HSE06+D3 gives thionyl chloride (space group P21/c) a theoretical band gap of 5.1 eV.

PBEsol gives LiNaAl2Se4 (space group Pmm2) a theoretical band gap of 1.7 eV.

r²SCAN+D4 predicts that C7H7ClO4 (space group P-1) (under biaxial strain of +3% in the (010) plane) has a theoretical band gap of 3.1 eV.

PBEsol gives NaHg (space group Cmcm) (under 1 GPa pressure) a theoretical band gap of 0.0 eV.

HSE06@PBE predicts that ZnAl2SnN4 (space group Pm) has a theoretical band gap of 2.2 eV.

mBJ predicts that BaAl2ZrO6 (space group P21/c) has a theoretical band gap of 5.1 eV.

r2SCAN gives TaSiC2 (space group P3m1) (under biaxial strain of +0.8% in the (0001) plane) a theoretical band gap of 0.0 eV.

HSE06 gives Sc4Co3 (space group R-3m) (in the unit cell of Sc4Ir3) a theoretical band gap of 0.0 eV.